Calculated properties

Pd7NiB4 (Cm) by MACE-MPA-0 (machine-learned potential) (remark: doubtful: the cell and its end members may not have kept one structure) -> mixing enthalpy with respect to Pnnm Pd2B and Pnnm Ni2B 36.16 meV per atom